First-principles data

When the gas-phase dissociation C2F3 → C2F2 + F (parent molecule: trifluorovinyl radical) is calculated with ωB97M-V//ωB97X-D3(BJ) (remark: not checked against measurements), the bond cleavage energy at 0 K is 3.17 eV.